Computed values

Si(100)-(2×1) slab fully H-capped at the dimers, one H per dimer atom, etch step (*Si)2(*SiH)GeH + F2(g) → (*Si)(*SiH)GeHF + *SiF (F2 breaking the Ge-Si back bond; Ge in place of the reacting Si atom), 1.18 nm² surface cell by r2SCAN+rVV10 (remark: not checked against measurements) → ΔE_rxn (separated reactants → product) -6.07 eV
indium gallium zinc oxide [P2/m], P-for-O substitution (P_{O}), Ga and Zn ordered in rows, charge 0, spin 1/2, on the O site with 2 Ga and 2 Zn at a mean 2.03 Å, about Cs symmetry, nucleus: In with 6 O at 2.13 to 2.24 Å, 3.44 Å from the atom with the most spin by HSE06 (remark: this charge is never the stable one) → NQCC of ¹¹⁵In 170 MHz, asymmetry parameter η 0.80, local spin population from Voronoi analysis 0.001 electrons, site-projected net spin of s character (PAW sphere) -0.001 electrons, local p-channel spin population (PAW-sphere projection) -0.001 electrons
adsorbed CHNH on Al/Co-terminated CoAl(110) by rev-vdW-DF2 → adsorbate net charge from Bader charge analysis -1.02 e, work function change upon adsorption at one adsorbate per 0.91 nm² -0.54 eV, harmonic ν_max of the adsorbate 3330 cm⁻¹
wurtzite-type GaN with magnesium substituted on 25% and germanium on 25% of the cation sites, cell and ions relaxed to zero stress, one Ga24Mg12Ge12N48 SQS cell, single ferroelectric domain by PBEsol (remark: the same calculation in r2SCAN+rVV10 missed its lab check) → piezoelectric tensor component d33 4.1 pm/V, piezoelectric tensor component d31 -2.0 pm/V, piezoelectric tensor component d15 -3.6 pm/V, effective piezoelectric coefficient d33,f of a clamped film along c 2.99 pm/V